DFT results

Task: estimate the GW (G0W0 from r2SCAN) result for Cu2CdSiS4 (Pmn2_1) (remark: doubtful: the differences between the cells may be largely numerical noise or rounding).
Answer: calculated VBM–CBM gap 1.9 eV
In the lab, it shows a band gap of 2.45 eV (orthorhombic).

Task: estimate the DFT-HSE06 result for Sr3BeN2O (P4/mmm) (at the lattice parameters of Ca3BeN2O).
Answer: calculated VBM–CBM gap 1.9 eV